First-principles data

When an ordered monolayer of the amine C4H11N (R-NH2 → RNH2*, R = butyl) on bare tetragonal SrTiO3(001), SrO-ended (packing density 3.3 molecules/nm², 1 per supercell) is calculated with r2SCAN+rVV10 on rev-vdW-DF2 geometries (remark: not checked against measurements), the reaction energy per molecule relative to the uncoated surface and gas-phase molecules (negative = favorable) is -1.13 eV.

We ran rev-vdW-DF2 on an ordered monolayer of the phosphonic acid C11H23O3P (R-PO(OH)2 → RPO3H* + ½ H2, R = undec-10-enyl) on clean Al(111) (packing density 4.15 molecules/nm², 2 per supercell) (remark: not checked against measurements; a thicker slab binds a little more weakly) and found that its reaction energy per molecule relative to the uncoated surface and gas-phase molecules (negative = favorable) is -3.30 eV and its grafting energy per unit area from the vapour onto the ungrafted surface (negative = favourable) is -13.7 eV/nm².

When an ordered monolayer of the amine C18H39N (R-NH2 → RNH2*, R = octadecyl) on bare rutile TiO2(110) (3.49 molecules per nm², 2 per cell) is calculated with rev-vdW-DF2 (remark: not checked against measurements; sensitive to the slab's thickness), the reaction energy per molecule relative to the uncoated surface and gas-phase molecules (negative = favorable) is -2.63 eV and the grafting energy per unit area from the vapour onto the ungrafted surface (negative = favourable) is -9.2 eV/nm².

We ran rev-vdW-DF2 on an ordered monolayer of the thiol C4H10S (R-SH → RS* + ½ H2, R = butyl) on clean Pd(111) (packing density 5.09 molecules/nm², 1 per supercell) (remark: not checked against measurements; r2SCAN+rVV10's magnetism here may be an artefact) and found that its reaction energy per molecule relative to the uncoated surface and gas-phase molecules (negative = favorable) is -1.74 eV, its grafting energy per unit area from the vapour onto the ungrafted surface (negative = favourable) is -8.8 eV/nm² and its work function of the bare surface is 5.57 eV.